Formula; Symmetry; Method; Result
La2TeI2; R-3m; r2SCAN; "width of the energy window where the principal components of Re ε differ in sign 0.94 eV; CIE 1976 a,b chroma 20; lightness L* 53; color coordinate a* 0.00; CIE b* 20; plasma energy (minimum over polarisation directions) 0.25 eV"
NaLaO(OH)2; P-1; HSE06; E_f -2.07 eV per atom